Simulation summary

Crystal & Symmetry & Case & Theory & Softest optical mode frequency at q = 0 (negative if unstable) [cm-1] \\
\hline
CuIrBa₂ & R3m, #160 & at 1 GPa & DFT-PBEsol & 60.06 \\